Crystal; Symmetry; Theory; Calculated band gap [eV]; experimental value
coesite (SiO2); -; GW (G0W0 from r²SCAN); 9.54; SiO2 (amorphous, fused silica): band gap = 9.0 eV (298 K)
Zn2SnGeN4; I-42m; an optimally tuned hybrid with spin-orbit coupling; 1.82; -
WCl6; #8; HSE06; 2.07; -
g-C3N4; #187; HSE06; 2.97; -
Cu2PbO4; #88; r2SCAN; 0.09; -
Li5GeAs3; #44; HSE06; 0.36; -
Cs2SnF6; P-3m1; HSEsol; 8.14; -
HfZrO2; P-6; HSE06; 0.17; -